According to r2SCAN+D3(BJ), a sheet of Nb3SBr7 (space group P3m1) (3 layers) (remark: doubtful) has an ionization energy of 6.2 eV. At the HISS level, the (11-20) surface of MgCd2ZnSe4 (space group P3m1) (4.2 Å film) shows an ionization energy of 7.0 eV. At the MS-PBEl level, Ga2SrSi2(11-20) surface (space group P-3m1) (4.2 Å film) shows an ionization energy of 3.8 eV. At the optB88-vdW level, the (110) surface of TiSnS2Se2 (space group Imm2) (10.2 Å film) shows an ionization energy of 5.9 eV.